EuLi2Ge in Pmmn | r2SCAN | nearest-neighbour Li–Li distance: 2.65 Å | shortest Li–Ge distance: 2.69 Å | shortest Eu–Ge distance: 3.18 Å
NpSr4N5 in I4 | HSE06 | calculated min. direct gap: 2.45 eV | bandgap calculated with spin–orbit coupling (SOC): 1.95 eV | calculated lowest direct bandgap including spin-orbit interaction: 2.15 eV
ordered Mg0.5Cd0.5Se in Cm | r2SCAN+rVV10 | Bader partial charge averaged over Mg sites: 1.65 e | Bader partial charge averaged over Cd sites: 0.81 e | Bader partial charge averaged over Se sites: -1.23 e
Al3YCaO7 in P21 | r2SCAN | elastic modulus c46: -2.4 GPa